Computed values

Compound	Space group	Theory	Enthalpy of mixing ΔH_mix from the C2/m end members TiSnS4 and TiHfS4 [meV atom⁻¹]
Ti2HfSnS8	P-1	r²SCAN+D3(BJ)	15.74